a fit to the RPA's screening (on r²SCAN's bands) run on β-yttrium fluoride finished: inverse range of the screening = 1.49 Å⁻¹
DFT (r2SCAN) run on As3S4Y8 in C2/m finished: volume = 23.8 Å³/atom
DFT (r2SCAN) run on Ga4Ge2RuY2 in I4/mmm finished: resistivity at 300 K = 44.4 μΩ cm
DFT (r2SCAN) run on Mg2MnPd6(100) in Pnma finished: surface energy = 1.58 J/m2
DFT (r2SCAN) run on Ba3O6Y2 in I4/mmm finished: density = 5.54 g/cm³, energy above competing phases = 48 meV/atom, cohesive energy = 6.09 eV/atom
DFT (r2SCAN) run on N3SiTi4(10-12) in P63/mmc finished: surface energy = 1.95 J/m2
DFT (r2SCAN) run on CoMn2Sn3(041) in Cmmm finished: surface energy = 1.00 J/m2
r²SCAN, calibrated run on rhodium diantimonide (RhSb2) in P21/c finished: isomer shift of ¹²¹Sb = -0.32 mm/s